Within PBEsol on HSE06 geometries, Pd on Zr's site in monoclinic ZrO2 in P21/c (charge -3, spin 1/2, about C1 symmetry, nucleus: O with 3 Zr at 2.06 to 2.20 Å and 1 Pd at 2.12 Å, 2.12 Å from the atom with the most spin) is found to have a ¹⁷O A$_{iso}$ of -32.2 MHz, a ¹⁷O dipolar hyperfine coupling T (A∥ = a$_{iso}$ + 2T) of -6.62 MHz, an oxygen-17 quadrupole coupling constant (QCC) of -1.54 MHz and a N↑ − N↓ in the atom's Voronoi cell of 0.045 electrons.
Within r²SCAN+rVV10//rev-vdW-DF2, the reaction IrCl(CO)3* → Ir(CO)3* + Cl* on Si-terminated IrSi(011) (axes b < a < c) precovered with 7.6 Cl per nm² (A = 1.57 nm²) (remark: the same calculation in rev-vdW-DF2 missed its lab check on clean surfaces' barriers; the barrier may be far too high, as the path may not begin at the reactant's lowest pose; the layer rearranges into a higher form than its reference, and a lower one may exist; it binds differently on the clean surface) is found to have a ΔΔE_TS (covered − clean, each vs. gas phase) of 3.03 eV.
Within rev-vdW-DF2, the reaction Hf(CH3)2Cp2(g) + SiH3N(CH3)2(g) → HfSi(s) + 2 CpH(g) + HN(CH3)2(g) + 1/2 C2H4(g) + CH4(g) (remark: this method missed its lab check, putting depositions too far uphill) is found to have an electronic energy of reaction of 0.67 eV, a reaction Gibbs energy at 200 °C with all gaseous species at partial pressures of 1 bar of -0.83 eV, a reaction Gibbs energy at 300 °C with all gaseous species at partial pressures of 1 bar of -1.17 eV and a reaction Gibbs energy at 400 °C with all gaseous species at partial pressures of 1 bar of -1.49 eV.
The Al$_{Ti}$–F$_{O}$ pair in anatase TiO$_2$ in I4$_1$/amd, #141 (+1 charge state, S = 1/2, symmetry close to C1) was studied in r²SCAN on HSE06 geometries (remark: a lower, rearranged state exists), where its total spin population on the Al atoms equals -0.01 electrons, its total spin population on the F atoms equals 0.01 electrons, its total spin population on the O atoms equals 1.04 electrons and its total spin population on the Ti atoms equals -0.05 electrons.
Within optB86b-vdW on r²SCAN geometries, dissolved Ca in ZrSi$_2$ in Cmcm, #63 (chemical potentials bounded by the elemental phases or spontaneous vacancy formation, competing compounds not considered) (remark: the same calculation in r2SCAN missed its lab check) is found to have a Zr-rich equilibrium activation enthalpy of diffusion via V_Si, with its most stable site as the zero of energy of 0.68 eV and a Q (V_Si mechanism, equilibrium, Si-rich, from the most stable site) of 4.14 eV.
Mg-doped polar orthorhombic HfO$_2$ (Pca2₁) with Mg on 6.25% of cation sites and charge-compensating vacancies on 3.12% of O sites (polar-phase (111) in-plane lattice, ε$_∥$ = -2%, this phase in its lowest-energy epitaxial orientation, single quasirandom Hf$_{30}$Mg$_2$O$_{62}$ supercell) was studied in r²SCAN+rVV10, where its mean net Bader charge of Mg equals 1.77 e, its mean net Bader charge of Hf equals 2.72 e and its mean net Bader charge of O equals -1.37 e.
Within DD-PBE0 on HSE06 geometries, the N$_{O}$–Sn$_{Hf}$ pair in m-HfO$_2$ (charge 0, spin 1/2, on the O site with 3 Hf at a mean 2.08 Å, about C1 symmetry, nucleus: Hf with 6 O at 2.04 to 2.25 Å and 1 N at 2.19 Å, 2.19 Å from the atom with the most spin) (remark: this charge is never the stable one; the isotropic part lacks core polarization) is found to have an isotropic hyperfine coupling constant of ¹⁷⁷Hf of -21.9 MHz and a ¹⁷⁷Hf anisotropic hyperfine parameter b (A∥ = a + 2b) of -0.76 MHz.
Within r²SCAN, an O atom (bonded to 4 Zn; to 3 Zn without the defect; 2.88 Å from the defect) at an O vacancy holding two H (charge 0; as two H on metals; the missing O was bonded to 3 In and 1 Zn; nearest metals In at 2.0 Å, In at 2.1 Å, Zn at 2.5 Å, In at 2.6 Å and Zn at 3.2 Å) in amorphous In-Ga-Zn-O (In:Ga:Zn = 2:1:3) (remark: such values missed their lab check; a learned potential made the glass) is found to have a ¹⁷O QCC (C_Q) of 2.18 MHz and an asymmetry η$_Q$ of the quadrupole coupling tensor of 0.48.
Within PBEsol on HSE06 geometries, a Si vacancy (charge +1; spin moment 1 μB; 3.8 Å into the 4H-SiC from the interface; nearest its centre are C at 0.5 Å, C at 1.7 Å and C at 1.7 Å) in a stack of SiO$_2$/4H-SiC(11$\bar{2}$0) stack (remark: atoms' shifts narrowly missed their lab check; one small model of the interface; atoms move off their sites) is found to have a C 1s ΔBE due to the defect (initial state, single atom, r = 0.5 Å from the defect centre) of 2.81 eV, a defect-induced C 1s BE shift without final-state effects (mean of 2 atoms 1.7 Å from the defect center, lower signed value of the 2 site types there) of 1.08 eV, a defect-induced C 1s core-level binding energy shift (initial-state approximation, single atom at 1.7 Å from the defect centre, higher-valued of 2 groups there) of 1.20 eV, a Si 2p ΔBE due to the defect (initial state, single atom, r = 2.9 Å from the defect centre) of 0.37 eV, an initial-state ΔBE(Si 2p) due to the defect (avg. of 5 atoms, 3.0 Å from defect center) of 0.43 eV and a defect-induced Si 2p BE shift without final-state effects (mean of 2 atoms 3.1 Å from the defect center, lower signed value of the 2 site types there) of 0.33 eV.
Within ωB97M-V//ωB97X-D3(BJ), gaseous WCl5(NHtBu) (name: (tert-butylamido)pentachlorotungsten) (remark: not checked against measurements) is found to have a first vertical ionization energy of 9.81 eV.
Within one-shot HSE06 on r²SCAN+rVV10 orbitals and geometries, an unsupported w-GaN(10$\bar{1}$0) film (P6_3mc, 6 cation layers) (p(2×1) cell, clean slab) (remark: not checked against measurements) is found to have a surface energy γ (mean of both faces) of 1.79 J m-2 and a total energy minus that of bulk wurtzite (B4, P63mc) of 307.9 meV per cation.
An O atom (bonded to 1 In and 2 Ga; 3.20 Å from the defect) at an O vacancy (charge 0; the missing O was bonded to 1 In and 2 Ga; nearest metals Ga at 1.6 Å, Ga at 1.6 Å, In at 2.3 Å, Ga at 3.5 Å and Ga at 3.8 Å) in amorphous In-Ga-Zn-O (In:Ga:Zn = 2:3:1) was studied in LAK on r²SCAN geometries (remark: such values missed their lab check; a learned potential made the glass), where its ¹⁷O QCC (C_Q) equals 5.92 MHz.
Within harmonic transition-state theory on RPBE//rev-vdW-DF2, the reaction Si3H8* → SiH3SiHSiH3* + H* on Si-terminated tetragonal MoSi2(112) precovered with 14.5 F per nm² (1.24 nm² cell) (remark: the surface itself rearranges; the layer rearranges into a lower form than its reference; the layer has a lower arrangement that the search missed; counts from the reactant's rearranged layer; may include a further rebuilding of the surface; the reactant is unbound in this method, so this means little) is found to have a log₁₀ of the forward rate constant k$_f$ (s⁻¹) at 200 °C of -5.6, a log₁₀ of the forward rate constant k$_f$ (s⁻¹) at 300 °C of -2.5 and a log₁₀ of the forward rate constant k$_f$ (s⁻¹) at 400 °C of -0.3.
Within r²SCAN+rVV10, a bilayer of GaSe-type Ga2SSe (S-Ga-Ga-Se from the bottom) with its upper layer shifted 7/12 of the cell's long diagonal from AbbA AbbA stacking (sites lettered from the bottom, anions in capitals, AbbA BccB is at 1/3) (remark: not checked against measurements) is found to have an energy difference ΔE from the AbbA BccB stacking order of 9.09 meV per unit cell, a d$_{int}$ (distance between the layers' facing atomic planes) of 3.332 Å and an electrostatic potential jump from the vacuum below to the vacuum above of 434.8 mV.
An O atom (neighbours Ga at 1.93 Å (which has 4 O), In at 2.11 Å (5 O), In at 2.28 Å (6 O), In at 2.44 Å (6 O)) in amorphous In-Ga-O with In:Ga = 2:1 (defect-free quenched configuration #6, spectral broadening 1 eV, measured ZnO peak used as the energy calibration standard) was studied in r²SCAN with a full core hole (remark: not checked against measurements; a learned potential made the glass), where its oxygen K-edge photoabsorption cross section at peak 1 of 2 equals 1.48 Mb and its O K-edge XAS intensity at the top of peak 2 of 2 (as a cross section) equals 0.63 Mb.
Within RPBE//r²SCAN+rVV10, the etch step *NH2 + *NH → *N + NH3(g) (NH3 forming from NH2 and a neighbouring NH; once the site has reacted with 3 HBr) on bare TiN(100) (1.16 nm² cell) (remark: not checked against measurements; its electronic state is in doubt; the initial surface may have a lower form; the reference surface relaxed to a lower form) is found to have a ΔE$_{rxn}$ before desorption of the products of -1.08 eV.
Within rev-vdW-DF2, BH$_3$* on I-precovered Mo(321), 6.3 I nm⁻² (A = 1.11 nm²) (remark: this method missed its lab check on clean surfaces) is found to have a binding energy to the surface (negative if bound) of -2.22 eV and a change in adsorption energy relative to the clean surface (positive = weaker binding) of 0.66 eV.
Within PBEsol ΔSCF on HSE06 geometries, a Ga atom (bonded to 3 N at 1.95 to 2.07 Å and 1 Si at 2.40 Å; 1.8 Å from the defect's centre; 0.6 Å into the Al0.25Ga0.75N from the interface at the metal face (0001) of Al0.25Ga0.75N) at an N vacancy (charge -1; 1.2 Å into the amorphous Si3N4 from the interface at the metal face (0001) of Al0.25Ga0.75N) in a stack of polar-oriented Al$_{0.25}$Ga$_{0.75}$N with Si$_3$N$_4$ overlayers (remark: atoms' shifts narrowly missed their lab check; one small model of the interface) is found to have a ΔBE (Ga 2p, same atom, with defect minus without) of -0.46 eV, a Ga 2p chemical shift due to initial-state effects, relative to the same atom in the defect-free system of -0.13 eV and a screening part of the defect-induced Ga 2p core-level shift (same atom, with vs. without the defect) of -0.33 eV.
An O atom (neighbours Zn at 1.99 Å (which has 3 O), Ga at 1.99 Å (5 O), Ga at 2.05 Å (5 O), In at 2.20 Å (6 O); 2.74 Å from the defect) at an O vacancy (charge 0; the missing O was bonded to 1 Ga and 2 Zn; nearest metals Ga at 1.5 Å, Zn at 1.7 Å, Zn at 1.9 Å, Ga at 2.7 Å and Ga at 2.7 Å) in InGaZnO$_4$ quenched into the amorphous state at 270 K ps⁻¹ (smeared by 1 eV, energy axis anchored to the peak position measured for ZnO) was studied in LAK with a full core hole on r²SCAN geometries (remark: not checked against measurements; a learned potential made the glass; includes a lasting rearrangement of the glass), where its oxygen K-edge photoabsorption cross section at peak 1 of 4 equals 1.48 Mb, its O K-edge XAS intensity at the top of peak 2 of 4 (as a cross section) equals 0.65 Mb, its O K-edge XAS peak height (absolute cross section, 3rd of 4 peaks) equals 0.47 Mb and its oxygen K-edge X-ray absorption cross section at peak 4 of 4 equals 0.31 Mb.
gaseous SbCl3(SMe2) (name: trichloro(dimethyl sulfide)antimony) was studied in binary-encounter-Bethe (BEB) theory on Hartree-Fock orbitals with an ωB97M-V threshold (remark: not checked against measurements), where its Maxwellian electron-impact ionization rate coefficient at T$_e$ = 2 eV equals 5.7e-16 m³/s, its Maxwellian electron-impact ionization rate coefficient at T$_e$ = 3 eV equals 4.7e-15 m³/s, its Maxwellian electron-impact ionization rate coefficient at T$_e$ = 5 eV equals 3.1e-14 m³/s and its Maxwellian electron-impact ionization rate coefficient at T$_e$ = 10 eV equals 1.6e-13 m³/s.
Within r²SCAN ΔSCF on r²SCAN+rVV10 geometries, a Mo atom (in Cl4MoO; bonded to O and 4 Cl, and to N and 2 Ta of the surface) of reacted MoOCl4 (split into Cl4Mo (on N and Ta) and O (on Ta)) on adsorbate-free cubic-phase TaN(100) with structural distortion (adsorption density 0.65 nm⁻²) (remark: its lab check passed, but had no case like this; the thin slab distorts; the surface is metastable, as it has a lower form; the slab is probably too thin, so it may be 0.4 eV off; its calibration, in a metal, may not carry over; other products may be lower; less sure for a transition metal in a compound) is found to have an E$_B$(Mo 3d5/2) (E$_F$ = 0, calibrated to one experimental line) of 228.43 eV.
the wet-chemical oxidation of SiGe by aqueous peracetic acid as modeled at the Si-H bond of the SiH(GeH$_3$)(OH)-H cluster (stepwise oxidation mechanism, 3 additional explicit waters, etchant concentration 1 mol/L) was studied in ωB97M-V/SMD//B3LYP-D4 (remark: this method missed its lab check; the change with temperature is unreliable), where its maximum Gibbs energy rise from the reactants or any minimum to a later transition state at 80 °C equals 116.5 kJ mol⁻¹ and its base-10 logarithm of the per-bond Eyring rate in s⁻¹ at 80 °C and an etchant concentration of 1 mol L⁻¹ equals -4.4.
The reaction Mg-O + NH3 → Mg-NH2 + H-O of one molecule with one Mg-O bond in amorphous MgSiO3 (at one 1.96 Å bond picked as typical, with the attacked Mg bonded to 4 O, and the leaving O to 1 Si and 3 Mg at angles of 90°, 95° and 156° to the bond) was studied in r²SCAN+rVV10 (remark: barely checked against measurements; a learned potential made the glass; other bonds change too; probably about 0.2 eV too low, to judge by coupled cluster on molecules; the search is unsure in glasses with a metal; the attacked bond doesn't fully break), where its transition-state energy relative to the gas-phase molecule and pristine glass equals 2.08 eV and its activation barrier ΔE‡ referenced to the molecule's most stable precursor state at the bond equals 1.37 eV.
Within RPBE ΔSCF on r²SCAN+rVV10 geometries, an S atom (in C2H5S; bonded to C, and to 3 W of the surface) of reacted EtSH (split into C2H5S (on W) and H (on W)) on W(110)-(2×1) with 0.5 ML of O in threefold hollow sites (adsorption density 0.88 nm⁻²) (remark: its lab check passed, but had no case like this; other products may be lower) is found to have an E$_B$(S 2p3/2) (E$_F$ = 0, calibrated to one experimental line) of 162.56 eV.
Ni$_{i}$ in W$_2$N in I4$_1$/amd, #141 was studied in PBEsol on r²SCAN geometries (remark: not checked against measurements; the host's order may not be its lowest; a lower, disordered structure isn't counted), where its E$_{sol}$(Ni) vs. bulk Ni equals 2.89 eV.
Interstitial Mn in diamond-cubic Ge in Fd-3m (at the measured lattice, charge +1, spin 2, about C3v symmetry, nucleus: Mn with 10 Ge at 2.46 to 2.89 Å, part of the defect and with the most spin) was studied in DD-PBE0 on HSE06 geometries (remark: transition-metal guests' couplings missed their lab check; the orbital term is left out, and may be large), where its A$_{iso}$(⁵⁵Mn) equals -87.3 MHz and its A$_{aniso}$(⁵⁵Mn) (A∥ = A$_{iso}$ + 2A_aniso) equals -16.0 MHz.
Mo on Al's site in α-Al2O3 in R-3c (net spin 2 μB at charge +1 and 3 μB at charge 0) was studied in HSE06 (remark: such values missed their lab check), where its relaxation energy in charge state +1, from the equilibrium geometry of charge state 0 equals 1.09 eV, its electron–phonon coupling strength (Huang–Rhys factor) in charge state +1, from the geometry of charge state 0 equals 12, its effective phonon energy ħΩ in charge state +1, along the +1/0 configuration coordinate equals 86 meV, its relaxation energy in charge state 0, from the equilibrium geometry of charge state +1 equals 1.11 eV, its electron–phonon coupling strength (Huang–Rhys factor) in charge state 0, from the geometry of charge state +1 equals 12 and its effective phonon energy ħΩ in charge state 0, along the +1/0 configuration coordinate equals 85 meV.
Within r²SCAN, an O atom (bonded to 3 In and 1 Ga; 2.78 Å from the defect) at interstitial H (charge +1; as a hydroxyl; nearest metals Ga at 2.4 Å, In at 2.6 Å, In at 2.7 Å, In at 2.9 Å and In at 3.1 Å) in amorphous In-Ga-O with In:Ga = 3:1 (remark: such values missed their lab check; a learned potential made the glass) is found to have a ¹⁷O QCC (C_Q) of -2.85 MHz and an asymmetry η$_Q$ of the quadrupole coupling tensor of 0.48.
Within r²SCAN+rVV10, bilayer MoSSe along the AbA BcB → AbA CaC sliding path (bottom layer S-Mo-Se, top layer Se-Mo-S, read upward) (layers pressed together at 1 GPa, registry given from bottom to top, anions as capital letters) (remark: not checked against measurements) is found to have a shear DW energy (FK model) of 1.004 eV/nm, a tensile domain wall energy (Frenkel-Kontorova model) of 1.627 eV/nm and a domain wall (DW) width (tensile type, Frenkel-Kontorova estimate) of 5.88 nm.
*MoCl$_4$ + *SiI$_3$ → *MoCl$_3$ + *SiClI$_3$ on Si-terminated Mo$_5$Si$_3$(110) was studied in harmonic transition-state theory on rev-vdW-DF2 (remark: this method missed its lab check on barriers; a bond is so stretched that an adsorbate may be little more than its pieces; close to its periodic image, so may depend on the cell's size; the barrier may be far too high, as the path may not begin at the reactant's lowest pose; the path may not begin at the reactant's pose; only an estimate, as no saddle converged; further bonds break past the saddle), where its log₁₀(k$_1$/s⁻¹), forward step, per site with θ = 1 for each adsorbed reactant, T = 200 °C equals -10.8, its log₁₀(k$_1$/s⁻¹), forward step, per site with θ = 1 for each adsorbed reactant, T = 300 °C equals -6.4 and its log₁₀(k$_1$/s⁻¹), forward step, per site with θ = 1 for each adsorbed reactant, T = 400 °C equals -3.4.
Ge at the (10$\bar{1}$2)[1$\bar{2}$10] symmetric tilt grain boundary of hcp Ru (solute concentration at the boundary of 1 atom/0.69 nm²) was studied in r²SCAN (remark: not checked against measurements), where its solute energy at the fracture surface, left in place after cleavage, relative to substitutional solution in bulk Ru (negative = segregates) equals -1.39 eV.
Ni$_{Si}$ in ZrSiO$_4$ in I4$_1$/amd, #141 (μ$_i$ = μ$_i$(pure element) for every species) was studied in HSE06 (remark: a hybrid suits this metal reservoir poorly; not checked against measurements), where its E$_{form}$ (E$_F$ at midgap) equals 6.74 eV, its thermodynamically stable charge state at E$_F$ = E$_{VBM}$ + E$_g$/2 equals -1 e, its formation energy E$_f$ of the defect with charge +1 for a Fermi level at the top of the valence band equals 8.32 eV, its formation energy E$_f$ of the defect with charge 0 for a Fermi level at the top of the valence band equals 8.81 eV, its formation energy E$_f$ of the defect with charge -1 for a Fermi level at the top of the valence band equals 9.97 eV and its formation energy E$_f$ of the defect with charge -2 for a Fermi level at the top of the valence band equals 13.29 eV.